Computed values

Pd2Al, (001) film, about 15 Å thick, with Au for the outermost Pd by PBEsol -> work function 4.94 eV
(010) ordered Hf₀.₅Ti₀.₅Ni surface (P2₁/m), 7.9 Å film by r2SCAN+rVV10 -> work function 4.24 eV
(101̄1) Pt₂Sn₃ surface (R3̄c), 11.1 Å film by HSE06 -> work function 4.38 eV
(100) ordered Ta₀.₈₇₅Nb₀.₁₂₅ surface (I4/mmm), 4.6 Å film by LDA -> work function 4.33 eV
(110) AuO surface (P2₁/c), 10.9 Å film by r2SCAN+D3(BJ) -> work function 6.44 eV
(0001) Al₄CoNi₂ surface (R3̄m), 19.4 Å film by r2SCAN -> work function 4.30 eV
(110) Co₂Mn₃ surface (C2/m), 8.8 Å film by SG4 (remark: doubtful) -> work function 4.29 eV
VPdTe4 (Cm), sheet, 1 layer by MS0 (remark: doubtful) -> work function 4.70 eV
(110) Ta₅W₃ surface (P4/mmm), 6.8 Å film by PBEsol -> work function 4.88 eV
TiNb2Ga4 (I4/mmm), (101) surface, 12.6 Å film by HSE06 -> work function 4.50 eV
AgGaZn, (112̄0) slab, about 9 Å thick by HSE06 -> work function 4.30 eV
(101̄1) Cu₃Si₂ surface (R3̄m), 9.3 Å film by HISS -> work function 4.63 eV
lanthanum monosilicide, (001) slab, about 12 Å thick, with Y for the outermost La by PBEsol -> work function 3.65 eV
(112̄0) CMn₂Zn surface (R3̄m), 8.4 Å film by r2SCAN (remark: doubtful) -> work function 4.16 eV
AlInPt₄Y₂, (101̄0) slab, about 8 Å thick, with Ni for the outermost Pt by r2SCAN -> work function 3.52 eV
(001) CrTa₂ surface (I4/mmm), 9.7 Å film by OFR2 -> work function 4.16 eV
AlPd₄Sc₅, (101) slab, about 10 Å thick ({510} on the underlying cubic axes), with Au for the outermost Pd by r2SCAN-L -> work function 3.70 eV
(001) Ag₃Al surface (C2/c), 11.7 Å film by r2SCAN -> work function 4.63 eV
Sb₃Ti₅, (101) slab, about 7 Å thick by HSE06 -> work function 3.99 eV
(311) fcc iridium surface, 3.5 Å film by r2SCAN+SOC -> work function 5.22 eV; vs experimental value: Ir (Fm-3m): work function = 5.3 eV (polycrystal, Richardson value with fitted prefactor, thermionic emission)
Hf2NiGe2 (C2/m), (001) surface, 8.5 Å film by GAM -> work function 3.78 eV
CoIn2 (Fddd), (100) surface, 6.4 Å film by HISS -> work function 4.12 eV
(001) PdV surface (P4/nmm), 17.8 Å film by optB86b-vdW -> work function 5.09 eV
Y6CSe5 (C2/m), (010) surface, 17.8 Å film by r2SCAN+SOC -> work function 2.77 eV
(010) Cd₅O₆Zn surface (C2/m), 14.7 Å film by PBEsol -> work function 4.74 eV
SrMg2Y (P4/mmm), (110) surface, 13.9 Å film by optB88-vdW -> work function 2.30 eV
(010) Ba₃Cu₂O₅ surface (Immm), 8.1 Å film by WC -> work function 2.96 eV
(101̄0) GePdPt surface (P6₃mc), 7.1 Å film by PBEsol -> work function 4.66 eV
SrAuBi (P-6m2), (11-20) surface, 9.5 Å film by r2SCAN+D3(BJ)-ATM -> work function 3.35 eV
SrPtSb (P-6m2), (11-20) surface, 11.3 Å film by rev-vdW-DF2 -> work function 3.94 eV
YMnSiN, (100) film, about 7 Å thick (on the ordered crystal's own axes), with Ni for the outermost Mn by HISS (remark: doubtful: this k-mesh is coarse for a metal) -> work function 3.42 eV
C₃Si₂W, (010) slab, about 14 Å thick (on the ordered crystal's own axes), with Ge for the outermost C by vdW-DF3-opt1 -> work function 4.61 eV